Calculated properties

Q: What does PBE+D3(BJ) give for a sheet of Pt3Se4Te2 (P3m1) (1 layer) (remark: doubtful)?
A: The electron work function is 4.73 eV.

Task: estimate the WC result for As3In8Mg4Sb (No. 8) (remark: doubtful: the cell and its end members may not have kept one structure).
Answer: alloy formation enthalpy from the Cm parent compounds MgIn2Sb and MgIn2As 4.218 meV atom⁻¹

Q: What does rev-vdW-DF2 give for the V_Te⁰ defect (site 2 of 4) in Mo3Te8W (No. 187) (36-site supercell, all Δμ = 0 relative to the elemental phases)?
A: The energy of formation is 2.33 eV.

Task: estimate the AM05 result for the Cd_Al defect (site 2 of 4) in Al4TaTi (No. 38) (substituted fraction x = 1/24).
Answer: mean density of states in a window of roughly ±0.4 eV centred on EF 0.434 states/eV per atom

Q: What does DFT-PBEsol give for a (110) slab of Mo3W4 (No. 139) (8.9 Å thick film)?
A: The electron work function is 4.83 eV.

Q: What does PET-OMAD-S (machine-learned potential) give for a (101) slab of CoNiSi4 (No. 123) (12.4 Å thick film)?
A: The γ_surf is 1.49 J m-2.

Q: What does DFT (LDA) give for N substituting for C in Si3CGe2 (I-4m2) (1 in 5)?
A: The mean density of states in a window of roughly ±0.4 eV centred on EF is 0.169 states/eV per atom.

Q: What does DFT-PBEsol give for a (100) slab of Ba2O3Pd (No. 71) (9.7 Å thick film)?
A: The electron work function is 2.56 eV.